According to r²SCAN, a (101) surface slab of Ti₂Pd (~12 Å thick, outermost Ti replaced by Hf) has a density of electronic states g(E) within roughly 0.2 eV on either side of the Fermi level of 0.828 states/eV per atom.
At the r2SCAN+SOC level, molybdenum-site hafnium (Hf(Mo)) in A15 Mo₃Ir (substitution level 1/24) shows a density of electronic states g(E) within roughly 0.4 eV on either side of the Fermi level of 1.020 states/eV per atom.